{"compound": "one He atom on free-standing monolayer 1H-MoS2 with a vacancy of one Mo and all its six S neighbours", "system": "at the transition state for passing through", "method": "r2SCAN+rVV10", "remark": "within the noise", "magnitude of the imaginary frequency along the path for a fixed sheet [cm-1]": 47}